First-principles data

KPt2S3 in R-3m
functional: AM05
remark: doubtful: it includes the strain energy of another functional's geometry
energy of formation: -0.65 eV/atom

GeBi2Te4, 2D sheet
functional: GGA-PBEsol
lattice constant a: 4.289 Å
mean distance to the nearest neighbour: 3.002 Å
height between the outermost atoms: 10.92 Å

HfGe2SiO8 in P3
functional: GGA-PBEsol
volume: 19.3 Å³/atom

Al3NAs2 in I-4m2
functional: GGA-PBE
bulk modulus: 89 GPa

BaC8 in Fddd
functional: GGA-PBE
density: 3.459 g/cm³
mean distance to the nearest neighbour: 1.611 Å
lattice constant a: 4.993 Å
lattice constant b: 8.652 Å

InNaTe2 in I4/mcm
functional: GGA-PBE
hole mass (harmonic mean over directions): 0.464 m_e

PbZrBa2O6 in P4/mmm
functional: PW91
calculated smallest direct gap: 1.536 eV

wurtzite magnesium oxide, [1-100]–[0001] shear strain: +3.6%
functional: rigid-ion Morse (force field)
energy relative to the unstrained cell: 1.986 meV/atom
shear stress: 1.466 GPa

NbZrLaKO6 in F-43m
functional: r²SCAN
calculated band gap: 0.00 eV

Nb2S5 in I4/mmm
functional: SevenNet-0 (machine-learned potential)
shear modulus (Hill average): 20.24 GPa
Young's modulus (Hill average): 55.20 GPa
elastic constant C11: 118.9 GPa
elastic constant C12: 81.10 GPa
elastic constant C13: 52.21 GPa
elastic constant C33: 62.47 GPa

Al2CuAg in P4mm, uniaxially strained by -1.5% along [100]
functional: PET-OMat-S (machine-learned potential)
energy relative to the unstrained cell: 1.015 meV/atom
uniaxial stress, positive in tension: -1.510 GPa

Al3Ga2InN6 in P3m1, ε = -3% along [0001], all other strain components zero
functional: PBE0@PBE
calculated band gap: 3.32 eV